First-principles data

According to HSE06, substitutional N at the O site in a-InGaZnO with In:Ga:Zn = 2:3:1 (mean over 4 sites with 2 In + 2 Ga around the defect's anion, Fermi level at the conduction band minimum, against ½N2 and ½O2) (remark: a learned potential made the glass; not checked against measurements, and a related check on crystals missed) has a ΔE$_{f}$ (charge -1) of 3.52 eV.
At the a mean-field microkinetic model on optB88-vdW//rev-vdW-DF2 (worse than guessing on published processes) level, thermal ALD of TaSi2 on Si-terminated TaSi2(10-12) from TaF5, then SiH4, then H2 (doses: 10 Pa for 2 s then 100 Pa for 10 s then 100 Pa for 10 s, with 5 s purges) (remark: this model missed its lab check; some by-products' volatility is assumed; saturation is unsure, as dense layers rebuild the surface; self-limited growth) shows a net per-cycle Si growth at 200 °C of 13 atoms/nm² and a net per-cycle Ta growth at 200 °C of 6.4 atoms/nm².